Computed values

According to GGA-PBEsol, CuAgZnSiTe4 [C2] has an enthalpy of mixing ΔH_mix from the I-42m end members Cu2ZnSiTe4 and Ag2ZnSiTe4 of 2.391 meV/atom.